First-principles data

At the PBE0-D3(BJ)/SMD//B3LYP-D4 level, the aqueous oxidation of the Ge-Ge bond of GeH(GeH3)2-GeH3 (a cluster model of germanium) by HO2⁻ (3 further explicit waters, etchant at 1 mol/L, one-step oxidation) (remark: this method missed its lab check; the change with temperature is unreliable; ωB97M-V's barriers for Ge and SiGe are far above those from measured etch rates) shows a log₁₀(k_TST/s⁻¹) per bond (80 °C, [etchant] = 1 M) of -4.8.
At the r2SCAN-D4/SMD//B3LYP-D4 level, the aqueous cleavage of the Si-F bond of Si(SiH3)3-F (a cluster model of silicon after a halogen's etch) by OH⁻ (2 further explicit waters, etchant at 1 mol/L, associative path) (remark: this method missed its lab check; the change with temperature is unreliable; rough, as its top isn't a saddle) shows a log₁₀(k_TST/s⁻¹) per bond (80 °C, [etchant] = 1 M) of 6.6.
According to LC-ωPBE-D3(BJ)/SMD//B3LYP-D4, the reaction Si(SiH3)F2-SiH3 + HF (Si-Si cleavage, aqueous, Si cluster model) (with 3 extra explicit water molecules and 1 M etchant, via an associative route) (remark: this method missed its lab check; the change with temperature is unreliable) has a log₁₀(k_TST/s⁻¹) per bond (80 °C, [etchant] = 1 M) of -1.5.
According to r2SCAN-D4/SMD//B3LYP-D4, the aqueous cleavage of the Si-N bond of SiH3-NHSiH3 (a cluster model of hydrogen-rich nitride or polysilazane) by OH⁻ (3 further explicit waters, etchant at 1 mol/L, associative path) (remark: this method missed its lab check; the change with temperature is unreliable; ωB97M-V's Si-N barriers are far below those from measured etch rates) has a log₁₀(k_TST/s⁻¹) per bond (80 °C, [etchant] = 1 M) of 5.7.
At the r2SCAN-D4/SMD//B3LYP-D4 level, the cleavage of the Al–O bond by NH3 in water for the Al(OH)2(H2O)-OAl(OH)2(H2O) cluster model of Al2O3 (explicit solvation by 3 further H2O, 1 mol dm⁻³ etchant, mechanism in which the metal first coordinates the new ligand) (remark: this method missed its lab check; the change with temperature is unreliable; the metal has fewer neighbors than in many solids, so may react far more easily than its film; the metal may hold too few waters; ωB97M-V's barriers on metals are below measured ones; forms with a further bridge, which can be much lower, were left out) shows a log₁₀(k_TST/s⁻¹) per bond (80 °C, [etchant] = 1 M) of 5.3.
According to r2SCAN-D4/SMD//B3LYP-D4, the aqueous cleavage of the Si-O bond of SiF2-O in the ring SiF2O(SiH2O)4 (a cluster model of SiO2) by water (associative reaction in pure water with 3 more waters included explicitly) (remark: this method missed its lab check; the change with temperature is unreliable) has a log10 k (Eyring, per bond, k in s⁻¹, 80 °C, pure water) of 5.7 and a log10 k (Eyring, per bond, k in s⁻¹, 160 °C, pure water) of 5.4.
According to ωB97M-V/C-PCM//B3LYP-D4, the cleavage of the W–O bond by H2SO4 in water for the WO2(OH)-OWO2OH cluster model of WO3 (explicit solvation by 3 extra waters, 1 molar etchant in preassociated form, bond from metal to entering group formed first) (remark: this method missed its lab check; the change with temperature is unreliable; a lower path may exist; the metal has fewer neighbors than in many solids, so may react far more easily than its film; the metal may hold too few waters; ωB97M-V's barriers on metals are below measured ones; forms with a further bridge, which can be much lower, were left out) has a common logarithm of the transition-state theory (TST) rate per bond per second with 1 molar pre-associated etchant at 80 °C of 5.5 and a common logarithm of the transition-state theory (TST) rate per bond per second with 1 molar pre-associated etchant at 160 °C of 7.0.
At the ωB97M-V/C-PCM//B3LYP-D4 level, the aqueous cleavage of the Si-N bond of Si(NH2)2F-NHSiH3 (a cluster model of silicon nitride) by OH⁻ (1 further explicit water, etchant at 1 mol/L, associative path) (remark: this method missed its lab check; the change with temperature is unreliable; with so few waters the separated reactants lie too high, so the etchant seems too reactive; ωB97M-V's Si-N barriers are far below those from measured etch rates) shows a log₁₀(k_TST/s⁻¹) per bond (80 °C, [etchant] = 1 M) of 5.4.
At the LC-ωPBE-D3(BJ)/SMD//B3LYP-D4 level, H3PO4-facilitated water attack on cluster-modeled SiCN (Si(NH2)3-N(CH3)2) with Si-N bond rupture in an aqueous medium (with 3 extra explicit water molecules and 1 M etchant, via an associative route) (remark: this method missed its lab check; the change with temperature is unreliable; probably overstates the barrier, as another protonated group would leave first; ωB97M-V's Si-N barriers are far below those from measured etch rates) shows a log₁₀(k_TST/s⁻¹) per bond (80 °C, [etchant] = 1 M) of 0.4 and a log₁₀(k_TST/s⁻¹) per bond (160 °C, [etchant] = 1 M) of 2.9.
According to PBE0-D3(BJ)/SMD//B3LYP-D4, the aqueous cleavage of the Si-N bond of Si(NHSiH3)2(OH)-NHSiH3 (a cluster model of silicon nitride) by water (helped by NH4⁺) (with 3 extra explicit water molecules and 1 M etchant, via an associative route) (remark: this method missed its lab check; the change with temperature is unreliable; ωB97M-V's Si-N barriers are far below those from measured etch rates) has a log₁₀(k_TST/s⁻¹) per bond (80 °C, [etchant] = 1 M) of -1.9.
According to PBE0-D3(BJ)/SMD//B3LYP-D4, the solution-phase oxidation by HO2⁻ of the Si–Si linkage in Si(OH)F2–SiH3 (a cluster mimicking silicon, with water as solvent) (explicit solvation by 3 extra waters, 1 molar etchant, oxidation in more than one elementary step) (remark: this method missed its lab check; the change with temperature is unreliable) has a log₁₀(k_TST/s⁻¹) per bond (80 °C, [etchant] = 1 M) of 7.7.
According to r2SCAN-D4/SMD//B3LYP-D4, the Ge–H oxidation reaction of GeH(GeH3)2-H (a model cluster for germanium) with the ClO⁻ ion in aqueous solution (3 additional explicit water molecules, 1 M etchant, single-step oxidation) (remark: this method missed its lab check; the change with temperature is unreliable; B3LYP-D4 and ωB97M-V disagree, so the saddle may be misplaced; ωB97M-V's barriers for Ge and SiGe are far above those from measured etch rates) has a log₁₀(k_TST/s⁻¹) per bond (80 °C, [etchant] = 1 M) of 0.1.